Q: What does DFT (r2SCAN) give for cadmium(II) chloride (CdCl₂) [R3̄m]?
A: The cohesive energy is 2.58 eV per atom.
Experimentally, CdCl2 (R-3m) has a cohesive energy of 177.6 kcal/mol (298 K).

Q: What does DFT (r2SCAN) give for stannite-type CZGSe?
A: The cohesive energy is 3.34 eV per atom.

Q: What does r2SCAN+rVV10 give for corundum-type V2O3 [R-3c]?
A: The cohesive energy is 6.39 eV per atom.
As measured, it has a cohesive energy of 6.2 eV per atom (heat of atomization of crystalline solid).

Task: estimate the RPA result for antimony(III) fluoride (SbF₃) [Ama2] (on the r2SCAN+rVV10 structure).
Answer: cohesive energy 3.58 eV per atom
When SbF3 (Ama2) is measured, the cohesive energy is 3.66 eV per atom (heats of formation).

Task: estimate the DFT (r2SCAN) result for half-Heusler ZrCoSb.
Answer: cohesive energy 5.09 eV per atom

Task: estimate the DFT (r2SCAN) result for tellurium tetrachloride (TeCl₄) [C2/c].
Answer: cohesive energy 2.23 eV per atom
When it is measured, the cohesive energy is 2.11 eV per atom (heats of formation).

Task: estimate the r2SCAN+rVV10 result for Ba₂ZnSi₂O₇ [C2/c].
Answer: cohesive energy 6.02 eV per atom

Task: estimate the DFT (r2SCAN) result for B2 HfCo [Pm3̄m].
Answer: cohesive energy 5.99 eV per atom

Q: What does r2SCAN+rVV10 give for C15b ZrNi₅?
A: The cohesive energy is 5.39 eV per atom.

Task: estimate the DFT (r2SCAN) result for inverse Heusler Fe₂CoSi.
Answer: cohesive energy 4.99 eV per atom

Q: What does r2SCAN+rVV10 give for cesium iodate (CsIO₃) [R3m]?
A: The cohesive energy is 3.25 eV per atom.

Task: estimate the r2SCAN+rVV10 result for In4Te3 [Pnnm].
Answer: cohesive energy 2.96 eV per atom